Within PBEsol, HfBF (P-3m1) is found to have a formation enthalpy of -1.96 eV per atom.
Within GW (G0W0@r2SCAN), YBS3 (R32) (start: r²SCAN) is found to have a calculated electronic band gap of 3.46 eV.